Compound  System  Method  Remark  Arrhenius activation energy for product desorption into the gas phase at 250 °C [eV]  log10 of the first-order rate constant for desorption of the gaseous product in s⁻¹ at 250 °C
amorphous HfO2 film surface with an areal OH density of 6.7/nm²  reaction C8H18O3P* + H2O → OctPO3H2 + OH* at a full inhibitor layer of octylphosphonic acid (bound by OctPO3H2 + OH* → PC8H17O3* + H* + H2O; 5.0 per nm²), surface cell area 1.19 nm², p = 10 Pa  transition-state theory on optB88-vdW//r2SCAN+rVV10  r2SCAN+rVV10 missed its lab check on layers' densities and losses; one patch of a glass that a learned potential made; other bonds change too; with estimated vibrations  1.84  4.7